Computed values

crystal; case; functional; remark; result
wurtzite GaN; Be at an interstitial site, charge +2, atom: Ga with 4 N at 1.87 to 2.03 Å and 1 Be at 2.26 Å, 2.3 Å from the defect; r²SCAN ΔSCF; such values missed their lab check, which had only other elements; "Ga 2p binding energy shift with respect to the pristine bulk 1.28 eV; initial-state contribution to the Ga 2p core-level shift relative to the perfect crystal 1.35 eV; final-state contribution to the Ga 2p core-level shift relative to the perfect crystal -0.07 eV"
SiO2 on the polar faces of GaN; "Ga atom (bonded to 3 N at 2.01 to 2.04 Å and 1 Si at 2.48 Å; 1.8 Å from the defect's centre; 0.5 Å into the GaN from the interface at the Ga face (0001) of GaN) at an O vacancy (charge 0; 0.7 Å into the amorphous SiO2 from the interface at the Ga face (0001) of GaN) in a stack"; r²SCAN ΔSCF on HSE06 geometries; "atoms' shifts narrowly missed their lab check; one small model of the interface"; Ga 2p core-level shift (CLS) referenced to the same atom in the defect-free cell -0.86 eV